{"formula": "cubic gallium phosphide", "case": "(H_i + V_P) complex, charge +1, spin 1/2, about Cs symmetry, nucleus: Ga with 1 H at 1.60 Å and 3 P at 2.35 to 2.36 Å, 3.91 Å from the atom with the most spin", "xc": "hybrid DFT (HSE06)", "remark": "this charge is never the stable one; the isotropic part lacks core polarization", "⁶⁹Ga principal hyperfine coupling constant (smallest in magnitude) [MHz]": 404, "middle principal value of A(⁶⁹Ga) by magnitude [MHz]": 405, "⁶⁹Ga A-tensor eigenvalue of largest magnitude [MHz]": 457}
{"formula": "beta-gallium oxide", "sg": "C2/m, #12", "case": "Hg_Ga center, charge +1, spin 1, on the Ga site with 6 O at a mean 2.00 Å, about Cs symmetry, nucleus: Ga with 6 O at 1.91 to 2.13 Å, 3.19 Å from the atom with the most spin, mean of 2 alike", "xc": "hybrid DFT (HSE06)", "remark": "the isotropic part lacks core polarization", "⁶⁹Ga principal hyperfine coupling constant (smallest in magnitude) [MHz]": -17.9, "middle principal value of A(⁶⁹Ga) by magnitude [MHz]": -18.1, "⁶⁹Ga A-tensor eigenvalue of largest magnitude [MHz]": -18.3}